Computed values

Q: What does binary-encounter-Bethe (BEB) theory on G0W0 levels//ωB97X-D3(BJ) give for gaseous TiCpF (name: (cyclopentadienyl)fluorotitanium) (remark: not checked against measurements)?
A: The total electron-impact ionization cross section at 8 eV is 0.157 Å², the total electron-impact ionization cross section at 10 eV is 0.619 Å², the total electron-impact ionization cross section at 12 eV is 1.49 Å², the total electron-impact ionization cross section at 15 eV is 3.11 Å², the total electron-impact ionization cross section at 20 eV is 6.50 Å² and the total electron-impact ionization cross section at 30 eV is 11.5 Å².

Task: estimate the binary-encounter-Bethe (BEB) theory on G0W0 levels//ωB97X-D3(BJ) result for gaseous Te(NH2)(NEtMe) (name: amido(ethylmethylamido)tellurium) (remark: not checked against measurements).
Answer: total electron-impact ionization cross section at 8 eV 0.0235 Å², total electron-impact ionization cross section at 10 eV 0.931 Å², total electron-impact ionization cross section at 12 eV 2.15 Å², total electron-impact ionization cross section at 15 eV 4.47 Å², total electron-impact ionization cross section at 20 eV 8.84 Å² and total electron-impact ionization cross section at 30 eV 14.9 Å²

Q: What does binary-encounter-Bethe (BEB) theory on Hartree-Fock orbitals with an ωB97M-V threshold give for gaseous Ru(Me-amd) (name: (N,N'-dimethylacetamidinato)ruthenium) (remark: not checked against measurements; its ionization threshold is unsure; a ground state's spin is unsure)?
A: The total electron-impact ionization cross section at 8 eV is 0.284 Å², the total electron-impact ionization cross section at 10 eV is 1.23 Å² and the total electron-impact ionization cross section at 12 eV is 2.43 Å².

Task: estimate the binary-encounter-Bethe (BEB) theory on Hartree-Fock orbitals with an ωB97M-V threshold result for gaseous ScH(tBu)2 (name: bis(tert-butyl)hydridoscandium) (remark: not checked against measurements).
Answer: total electron-impact ionization cross section at 8 eV 0.131 Å², total electron-impact ionization cross section at 10 eV 0.899 Å², total electron-impact ionization cross section at 12 eV 2.06 Å², total electron-impact ionization cross section at 15 eV 4.34 Å², total electron-impact ionization cross section at 20 eV 9.95 Å² and total electron-impact ionization cross section at 30 eV 18.1 Å²

Task: estimate the binary-encounter-Bethe (BEB) theory on G0W0 levels//ωB97X-D3(BJ) result for gaseous Si(NHSiMe3) (name: (trimethylsilylamido)silicon) (remark: not checked against measurements).
Answer: total electron-impact ionization cross section at 8 eV 0.390 Å², total electron-impact ionization cross section at 10 eV 0.927 Å², total electron-impact ionization cross section at 12 eV 1.93 Å², total electron-impact ionization cross section at 15 eV 4.15 Å², total electron-impact ionization cross section at 20 eV 8.76 Å² and total electron-impact ionization cross section at 30 eV 14.8 Å²

Task: estimate the binary-encounter-Bethe (BEB) theory on G0W0 levels//ωB97X-D3(BJ) result for gaseous ZnMe(NEtMe) (name: (ethylmethylamido)(methyl)zinc) (remark: not checked against measurements).
Answer: total electron-impact ionization cross section at 8 eV 0.0491 Å², total electron-impact ionization cross section at 10 eV 0.435 Å², total electron-impact ionization cross section at 12 eV 1.04 Å², total electron-impact ionization cross section at 15 eV 2.73 Å², total electron-impact ionization cross section at 20 eV 6.40 Å² and total electron-impact ionization cross section at 30 eV 11.8 Å²

Q: What does binary-encounter-Bethe (BEB) theory on G0W0 levels//ωB97X-D3(BJ) give for gaseous Fe(PF3)2 (name: bis(trifluorophosphine)iron) (remark: not checked against measurements)?
A: The total electron-impact ionization cross section at 8 eV is 0.0679 Å², the total electron-impact ionization cross section at 10 eV is 0.515 Å², the total electron-impact ionization cross section at 12 eV is 1.05 Å², the total electron-impact ionization cross section at 15 eV is 1.93 Å², the total electron-impact ionization cross section at 20 eV is 4.26 Å² and the total electron-impact ionization cross section at 30 eV is 9.10 Å².